{"formula": "ordered Si2.5Ge1.5C", "sg": "Cm, monoclinic", "case": "at p = 9 GPa", "xc": "GFN1-xTB (tight binding)", "average DOS within approximately ±0.2 eV of the Fermi level [states/eV per atom]": 0.092}
{"formula": "In3AlN2P2", "sg": "Cm, monoclinic", "xc": "optB88-vdW", "average DOS within approximately ±0.2 eV of the Fermi level [states/eV per atom]": 0.082}
{"formula": "Mn7Co", "sg": "I4/mmm, tetragonal", "xc": "DFT-PBEsol", "average DOS within approximately ±0.2 eV of the Fermi level [states/eV per atom]": 1.188, "spin polarisation near the Fermi level [%]": 3.78, "maximum atom-resolved spin moment [μ_B]": 1.713}
{"formula": "In2AgAu3Sn3", "sg": "P3m1, trigonal", "case": "+6.75% [11-20]/[0001] shear strain", "xc": "DFT-PBEsol", "remark": "doubtful", "average DOS within approximately ±0.2 eV of the Fermi level [states/eV per atom]": 0.320}
{"formula": "Y2Sc2BiSe3", "sg": "Cmmm, orthorhombic", "xc": "vdW-DF-cx", "average DOS within approximately ±0.2 eV of the Fermi level [states/eV per atom]": 0.490}
{"formula": "V2PdNi3", "sg": "P4/mmm, tetragonal", "xc": "DFT-HSE06", "average DOS within approximately ±0.2 eV of the Fermi level [states/eV per atom]": 0.644, "isotropic shear modulus μ (Hill approximation) [GPa]": 67.53, "isotropic Young's modulus in the Voigt–Reuss–Hill (VRH) scheme [GPa]": 183.3, "c11 [GPa]": 394.2, "c12 [GPa]": 118.5, "c13 [GPa]": 148.7}
{"formula": "GePb3", "sg": "Pmmn, orthorhombic", "xc": "DFT (LDA)", "average DOS within approximately ±0.2 eV of the Fermi level [states/eV per atom]": 0.258}
{"formula": "Ti6IrCo", "sg": "I4/mmm", "xc": "DFT-PBEsol", "average DOS within approximately ±0.2 eV of the Fermi level [states/eV per atom]": 1.213, "spin polarisation near the Fermi level [%]": -1.28, "maximum atom-resolved spin moment [μ_B]": 0.684}